## BOC(CF3)(CHC(CF3)(O))* → hfac* + B* on the Ru(0001) surface, hfac: hexafluoroacetylacetonate
optB88-vdW//rev-vdW-DF2 results
remark: not checked against measurements
reaction energy relative to isolated adsorbed species, without coadsorbate interactions: 0.48 eV

## clean Mo(110) surface, reaction Hf(NMe2)4 → C8H23HfN4* + H* (by C-H scission; Hf(NMe2)4 = tetrakis(dimethylamido)hafnium), slab cell with a surface area of 1.12 nm²
RPBE//r2SCAN+rVV10 results
remark: not checked against measurements
ΔE_rxn (separated reactants → adsorbed products): -0.60 eV